Calculated properties

CuAu-ordered CuInS2 [P-4m2], +1% biaxial strain in the (100) plane / r2SCAN / lowest optical phonon at the zone centre (negative if imaginary) 66.76 cm⁻¹
BaFeRhP2 [I-4m2] / r2SCAN / lattice constant a 3.875 Å / lattice constant c 12.59 Å / density 6.289 g/cm³ / mean distance to the nearest neighbour 2.489 Å
trigonal Pb5SnS5Te [No. 156] / WC / density of states within about 0.4 eV of the Fermi level 0.087 states/eV per atom
ScAlO3 [R32] / MS1 / formation energy -3.4 eV/atom
orthorhombic LaYGaSi [No. 38] / PBEsol / density of states within about 0.2 eV of the Fermi level 0.800 states/eV per atom / mean Fermi velocity 2.606 10⁵ m/s / shear modulus (Hill average) 45.00 GPa / Young's modulus (Hill average) 111.5 GPa / Drude plasma energy (mean over directions) 3.026 eV / resistivity times mean free path, ρλ (mean over directions) 17.39 10⁻¹⁶ Ω m²
tetragonal TiPtHg [No. 129], [100]–[001] shear strain: +2.4% / MACE-MPA-0 (machine-learned potential) / lowest optical phonon at the zone centre (negative if imaginary) 38.29 cm⁻¹
CsGeSbI6 [P312], at 1 GPa / LDA / volume 42 Å³/atom
tetragonal ordered W0.375Mo0.625 [No. 115] / AM05 (remark: doubtful: the average over energy may be far from the value at the Fermi level itself, and can even change the other way) / density of states within about 0.2 eV of the Fermi level 0.568 states/eV per atom